Simulation summary

zinc-blende GaAs in F-43m, Pd_Ga, charge -1, spin 1, about C3v symmetry, nucleus: As with 3 Ga at 2.41 Å and 1 Pd at 2.46 Å, 2.46 Å from the atom with the most spin
functional: DD-PBE0 on HSE06 geometries
remark: the ground state is unsure; sensitive to the k-mesh; rough, as it's sensitive to the k-mesh; the isotropic part lacks core polarization
⁷⁵As isotropic hfcc: -17.7 MHz
b(⁷⁵As) (anisotropic hf term, A∥ = a + 2b): -2.52 MHz

amorphous In-Ga-Zn oxide (In:Ga:Zn = 3:2:1), Ga atom (neighbours O at 1.86, 1.87, 1.99 and 2.04 Å; H at 1.67 Å; nearest metal Zn at 2.85 Å; 1.67 Å from the defect) at interstitial H (charge -1; as H on metal; nearest metals Ga at 1.7 Å, Zn at 1.7 Å, Ga at 2.4 Å, In at 2.9 Å and In at 2.9 Å)
functional: DFT-r2SCAN
remark: such values missed their lab check; a learned potential made the glass; usually not the lowest form at this charge; the sign means little, as η is near 1
gallium-71 quadrupolar coupling C_Q: -23.1 MHz
asymmetry parameter η of the electric field gradient tensor: 0.99

atomic hydrogen on the aluminum/iridium-terminated IrAl(110) surface precovered with chlorine at 8.8 atoms/nm², lateral cell area: 1.02 nm²
functional: optB88-vdW//rev-vdW-DF2
remark: the same calculation in rev-vdW-DF2 missed its lab check on clean surfaces; the surface itself rearranges
H2(g)-referenced formation energy: -0.11 eV
change in E_ads with respect to the pristine surface (positive = less strongly bound): 0.47 eV

elementary step CH3N(CH3)CH(O)CHN(CH3)CH3* + * → CH3N(CH2)CHCH(O)N(CH3)CH3* + H* on Co(0001)
functional: harmonic transition-state theory on RPBE//rev-vdW-DF2
200 °C forward rate constant, log10(k/s⁻¹): 4.2
300 °C forward rate constant, log10(k/s⁻¹): 5.7
400 °C forward rate constant, log10(k/s⁻¹): 6.8
300 °C reverse rate constant per site at unit coverages, log10(k/s⁻¹): 4.8

gaseous Mo(PF3)5, name: pentakis(trifluorophosphine)molybdenum
functional: binary-encounter-Bethe (BEB) theory on G0W0 levels//ωB97X-D3(BJ)
remark: not checked against measurements
peak total electron-impact ionisation cross-section: 34.8 Å²
electron energy at the ionization cross section maximum: 104 eV

bixbyite In2O3 in Ia-3, Zr on In's site next to interstitial O, charge 0, spin 1/2, on the In site with 6 O at a mean 2.19 Å, about C1 symmetry
functional: DFT-HSE06
remark: this charge is never the stable one
total net spin on indium atoms: -0.01 electrons
total net spin on oxygen atoms: 1.03 electrons
total net spin on zirconium atoms: -0.02 electrons

a bilayer of MoSiGeN4 (N-Si-N-Mo-N-Ge-N from the bottom) on MoSi2N4 sliding from AbBcBbA BcCaCcB to AbBcBbA CaAbAaC stacking, sites lettered from the bottom, anions in capitals, strained to a common lattice
functional: rev-vdW-DF2
remark: not checked against measurements; this method probably binds layers somewhat too strongly
interlayer binding energy (in AbBcBbA BcCaCcB stacking): 22.87 meV/Å²
sliding barrier (out of AbBcBbA BcCaCcB stacking): 12.20 meV per unit cell
sliding barrier per area (out of AbBcBbA BcCaCcB stacking): 1.643 meV/Å²
sliding barrier (out of AbBcBbA CaAbAaC stacking): 12.17 meV per unit cell

gas-phase oxidative addition TaHCp2 + GeH4 → TaH2(GeH3)Cp2
functional: PBE0-D3(BJ) on a saddle from the learned potential OrbMol-v2
remark: not checked against measurements; DFT didn't confirm this saddle; strong spin-orbit coupling is left out
electronic energy of the transition state for step 2 of 2 with respect to the separated reactants, triplet pathway: 132.0 kJ mol⁻¹

β-Ga2O3 in C2/m, Cd_Ga, charge 0, spin 1/2, on the Ga site with 6 O at a mean 2.00 Å, about C1 symmetry, nucleus: O with 3 Ga at 1.86 to 2.07 Å and 1 Cd at 2.21 Å, 4.35 Å from the atom with the most spin
functional: DFT-HSE06
a_iso(¹⁷O): -24.3 MHz
¹⁷O dipolar hyperfine coupling T (A∥ = a_iso + 2T): -18.9 MHz
quadrupolar coupling constant χ of oxygen-17: -2.27 MHz
ηQ: 0.23
spin-up minus spin-down electron count in the atom's Voronoi cell: 0.111 electrons
s-projected spin magnetization within the atom's PAW sphere: 0.004 electrons

oxygen vacancy in amorphous In–Nb–O (In:Nb = 5:1), Fermi energy at EC, chemical potential set by ½O2
functional: DFT-r2SCAN
remark: a learned potential made the glass; not checked against measurements; single trapped electrons weren't searched, and may be lower in hybrids
site-to-site standard deviation of the formation energy in charge state +2: 0.45 eV

hydrolytic cleavage of the silicon–germanium bond of the SiGe model compound SiH2(OH)-GeH3 facilitated by aqueous NH3, 1 M etchant, 3 more waters treated explicitly, associative channel
functional: ωB97M-V/SMD//B3LYP-D4
remark: this method missed its lab check
electronic energy of the reactant complex relative to the isolated reactants: -40.9 kJ mol⁻¹
electronic energy ΔE of transition state 1 (hydrogen transfer and Si–O bond formation) referenced to the free reactants: -6.7 kJ mol⁻¹
electronic energy ΔE of the first intermediate (an adduct) with the separated reactants as zero: -21.6 kJ mol⁻¹
electronic energy of the silicon–germanium bond cleavage transition state (TS2) referenced to the infinitely separated reactants: -22.9 kJ mol⁻¹
electronic energy of the second intermediate (bond cleaved, new group on the central atom) relative to the separated reactants: -62.8 kJ mol⁻¹
electronic energy ΔE of the third TS (transfer of H) measured from the isolated reactants: -32.0 kJ mol⁻¹

hydroxylated anatase TiO2(001) (4.7 terminal OH nm⁻²), reaction O-TiCl3* + O → O-TiOCl2* + Cl (ligand's substitution by a radical; following O-H* + TiCl4 → O-TiCl3* + HCl; the grafted Ti is bonded to one O and one OH of the surface), lateral cell area of 1.28 nm²
functional: r2SCAN+rVV10
product-state bond length of the newly formed Ti–O bond: 1.66 Å

Si(110)–SiO2 interface, Si atom (bonded to 3 O at 1.60 to 1.62 Å and 1 Si at 2.34 Å; bonded to the added O; 1.4 Å into the amorphous SiO2 from the interface) at a Si dangling bond (backed by two O and one Si) with added O (charge -1; 1.8 Å into the amorphous SiO2 from the interface) in a stack
functional: PBEsol ΔSCF on HSE06 geometries
remark: atoms' shifts narrowly missed their lab check; one small model of the interface; the frozen core made Si's shifts 12% too large in test molecules; includes this model's interface dipole
Si 2p CLS vs. the average BE inside defect-free Si: 2.07 eV
initial-state component of the Si 2p binding-energy shift, referenced to the average peak position inside the pristine silicon: 0.74 eV
final-state relaxation part of the Si 2p chemical shift vs. the average line inside defect-free silicon: 1.33 eV

a shorted capacitor of wurtzite GaN (0001) between IrO2-ended SrIrO3(001) electrodes, 8 cation planes thick, cubic perovskite SrIrO3 strained to fit the film, single domain
functional: r2SCAN+rVV10
remark: not checked against measurements; an electrode reconstructed; an interface reacted
out-of-plane polarisation at the film centre normalised to the bulk value: 100 %

N_O point defect close to the interface of amorphous HfO2 on amorphous InGa3Zn2O8, mixed Hf/In coordination (2 Hf, 1 In), 0.1 Å inside a-InGa3Zn2O8 from interface 1
functional: DFT-HSE06
remark: one site in one model; one charge is only metastable; the glass itself may hold the carrier; includes a wider rearrangement of the stack; not converged with the cell's size; its depth differs with its charge; this method missed its lab check
Et − Ev (+2/+1), a-InGa3Zn2O8: 3.35 eV
Ec − E(+2/+1), amorphous InGa3Zn2O8: -0.49 eV
Et − Ev (+2/+1), a-HfO2: 2.79 eV
Ec − E(+2/+1), amorphous HfO2: 2.76 eV
Et − Ev (+1/0), a-InGa3Zn2O8: 3.28 eV
Ec − E(+1/0), amorphous InGa3Zn2O8: -0.42 eV

Si vacancy with added H near the interface of nitrided SiO2 on 4H-SiC(11-20), 2.2 Å from interface 1, 4H-SiC side
functional: DFT-HSE06
remark: one site in one model; the defect moves or rebonds away from this site; includes a wider rearrangement of the stack; not checked against measurements
energy change on passivation with the atomic chemical potential set by H2 molecules and the Fermi level at the center of the 4H-SiC bandgap (negative if energy is released): -1.11 eV

monoclinic HfO2, nearest-neighbor Ti_Hf–N_i pair, spin state with total moment 1 μB for defect charge +2 and 0 μB for defect charge +1
functional: HISS
remark: a lower electronic state was found; the host also self-traps holes; such barriers missed their lab check, and real ones can be far lower
classical barrier to hole trapping by the defect in charge state +1, from configuration-coordinate curves: 0.07 eV
Marcus-theory energy barrier to hole capture, initial charge +1: 0.01 eV

first intermediate in the aqueous cleavage of the Si-O bond of SiF3-OZr(OH)3 (a cluster model of a silicate of Zr) by H3PO4, 3 further explicit waters, etchant at 1 mol/L, associative path; at this point: adduct
functional: B3LYP-D4/C-PCM
Si–O distance to the leaving group: 1.637 Å

an extra Rh atom in amorphous Ga2O3, mean over cells' lowest sites
functional: DD-PBE0 on r2SCAN geometries
remark: not checked against measurements; a learned potential made the glass; charge or spin leaves the guest in some cells; an electronic state is unsure; this method may prefer other sites
(0/+) charge transition level above the VBM: 4.16 eV
(-/0) charge transition level above the VBM: 4.63 eV

T-phase (P42/nmc) Hf0.5Zr0.5O2 (001) film with 6 layers of metal ions and vacuum on both sides, orientation given for a 3.6 Å × 3.6 Å × 5.2 Å cell, alternating hafnium and zirconium planes, biaxial strain ε = +1.5%, bare surfaces
functional: r2SCAN+rVV10
remark: not checked against measurements; it may have no barrier to the lower form; only metastable
cation layer 1–2 spacing (surface layer = 1, avg. of both sides): 2.732 Å
cation layer 2–3 spacing (surface layer = 1, avg. of both sides): 2.580 Å
cation layer 3–4 spacing (surface layer = 1, avg. of both sides): 2.605 Å

W2C in P-31m, one F atom captured by the C monovacancy, energetically preferred site on the carbon sublattice, fluorine adjacent to 6 W and 1 C
functional: DFT-r2SCAN
remark: not checked against measurements; includes the vacancy's move to another kind of site
Eb of interstitial F to the vacancy (no ZPE, Eb > 0 for attraction): 0.11 eV
E_bind(F_i–vacancy) incl. ZPE (attraction positive): 0.09 eV

cubic In2O3 (space group Ia-3) in which Br replaces 2.08% of the O atoms (9.5×10²⁰ cm⁻³), non-SOC calculation, ordered array of neutral impurities, host at its undoped r2SCAN lattice constants
functional: LAK on r2SCAN geometries
remark: not checked against measurements
calculated centre of gravity of the impurity band in the band gap above the top of the valence band: 0.10 eV
calculated E_min − E_VBM for the impurity band in the gap: 0.06 eV
calculated upper limit of the impurity-induced band of gap states above the valence band maximum (VBM): 0.12 eV
fractional occupation of the impurity band in the band gap: 100 %
Br contribution to the impurity band in the band gap: 9 %
contribution of the atoms neighboring Br to the in-gap impurity band: 2 %

dissociation of adsorbed CH3OH into adsorbed CH3 and adsorbed OH on Ru(0001) bearing 1.9 1,3-cyclohexadiene molecules per nm², 1.59 nm² cell, chd: 1,3-cyclohexadiene
functional: optB88-vdW//rev-vdW-DF2
remark: the same calculation in rev-vdW-DF2 missed its lab check on clean surfaces' barriers; a structure isn't fully relaxed; the clean surface's cell may differ in width
ΔETS relative to the clean surface (gas-phase reference for both): -0.16 eV

amorphous InZnO_x (In/Zn = 2/1), O atom (neighbours Zn at 1.96 Å (which has 4 O), Zn at 2.00 Å (5 O), In at 2.14 Å (4 O), In at 2.42 Å (6 O)), quenched, defect-free, sample ID 7
functional: r2SCAN ΔSCF
remark: not checked against measurements; a learned potential made the glass
oxygen 1s core-level binding energy minus its mean value in the film without defects: 0.02 eV

hydroxylated α-Al2O3(0001), with 15.3 bridging OH per nm², C atom (bonded to 3 H and N; one of 6 alike) of intact adsorbed Al(NMe2)3, coverage 0.73 per nm²
functional: HSE06 ΔSCF on r2SCAN+rVV10 geometries
remark: not checked against measurements
C 1s CLS (reference: C bonded to 3 H and N in gas-phase Al(N(CH3)2)3): -1.82 eV

pristine TiN(100) surface, reaction ZnEt* → Zn* + Et* (further dissociation; following ZnEt2 → ZnEt* + Et*; the grafted Zn is bonded to one N of the surface), lateral cell area of 1.16 nm²
functional: r2SCAN+rVV10
remark: its electronic state is in doubt; the initial surface has a lower form
change in zero-point energy on reaction: -0.07 eV

aqueous deprotonation reaction [Cr(C3H2O4)(H2O)4]⁺ → [Cr(C3H2O4)(OH)(H2O)3] + H⁺, ligand, in any protonation state: malonate
functional: PBE0-D3(BJ)/SMD//B3LYP-D4 with no outer waters and a literature proton hydration energy
remark: the same calculation in ωB97M-V/SMD missed its lab check; the method's mean absolute error on like measurements is 4.1 log units
negative base-10 logarithm of the acid dissociation constant at 25 °C: 3.2

gaseous AsMe(NEtMe), name: (ethylmethylamido)(methyl)arsenic
functional: ωB97M-V//ωB97X-D3(BJ)
remark: not checked against measurements
IP_ad: 6.28 eV

melt-quenched amorphous InGaZnO4 (quench rate 3 K/ps), 96 O atoms, quenched, defect-free, sample ID 6
functional: DFT-r2SCAN
remark: not checked against measurements; a learned potential made the glass
site-averaged O 1s binding energy shift ΔEB without final-state effects for the 6 atoms with a first coordination shell of 1 In and 3 Zn, relative to the overall O average: 0.03 eV

amorphous InGaO_x (In/Ga = 3/1), O atom (bonded to 4 In; 3.74 Å from the defect) at interstitial H (charge +1; as a hydroxyl; nearest metals In at 2.6 Å, In at 2.6 Å, In at 2.6 Å, In at 2.8 Å and In at 3.2 Å)
functional: DFT-r2SCAN
remark: not checked against measurements; a learned potential made the glass; includes a lasting rearrangement of the glass; without the cell's charged background, about 0.2 eV higher per unit of positive charge; with the core hole its sign may differ
initial-state chemical shift of the O 1s binding energy from its mean in the defect-free film: 0.58 eV
initial-state O 1s core-level shift (CLS) from the same atom's binding energy in the pristine structure: 0.22 eV

Cu substituted on the Co sublattice at the Si-terminated CoSi2(111) ‖ Ru(0001) coincidence interface, 1 solute per 0.86 nm², 7:13 surface unit cell match, twist angle 5.2°, Ru strain 2% and 2%
functional: RPBE
remark: not checked against measurements; an idealized interface, with no sites tried inside the Ru
impurity segregation energy at the most favourable site with respect to a substitutional lattice site in bulk CoSi2 (negative = exothermic): -0.33 eV

clean rutile GeO2(110) slab, ordered monolayer of the thiol C8H18S (R-SH → RS* + H*, R = octyl, H* on a surface anion), 3.74 molecules per square nanometre, with 2 in the computational cell
functional: rev-vdW-DF2
remark: this kind of calculation missed its lab check; sensitive to the slab's thickness
z_max(molecules) − z_max(uncoated surface), excluding H atoms: 7.7 Å